First-principles data

Si on B's site next to a vacancy of N in BN (F-43m) (charge +1, spin 1/2, about Cs symmetry, nucleus: B with 4 N at 1.55 to 1.56 Å, 2.47 Å from the atom with the most spin, mean of 2 alike) was studied in HSE06 hybrid DFT (remark: in a test radical the isotropic part was over 25% off the all-electron value), where its isotropic hyperfine parameter a for ¹¹B equals 11.4 MHz and its ¹¹B anisotropic hyperfine constant b (A∥ = a + 2b) equals 1.76 MHz.